crystal  symmetry  case  theory  result
BaRh2Ge2As4  P21/c  -  r²SCAN  volume 21 Å³/atom
Mo(N3)3  Pm-3m  -  r²SCAN  calculated band gap 1.0 eV
LaNi8  R-3m  u: 4.0, double counting: fixed, bands: r2scan, kelvin: 600  r2SCAN+DMFT at 600 K with U = 4 eV and a fixed double counting, paramagnetic  paramagnet's gap by DMFT 0.0 eV; mass enhancement by DMFT 1.31; electronic heat capacity coefficient γ by DMFT, per formula unit 45.4 mJ/(mol K²); paramagnet's largest lasting local moment along one axis by DMFT 0.42 μB; largest instantaneous local moment along one axis by DMFT 1.05 μB
CdGaBiSe  P3m1  -  r2SCAN+D4  energy of formation -0.4 eV/atom
Cu2SiO3(SeO3)  P1  -  r2SCAN+rVV10  largest atomic moment 0.68 μB; magnetisation 0.00 T; lead of parallel spins over the best other order -42 meV per magnetic atom
MoAu5P4  P-1  -  r2SCAN+rVV10  energy of formation -0.2 eV/atom
Zr2VB2  P4/mbm  -  r²SCAN  net moment 0.0 μB/atom
Cd6BeNiCr16S32  Cm  -  r²SCAN  density 4.12 g/cm³; energy above competing phases 17 meV/atom; cohesive energy 3.94 eV/atom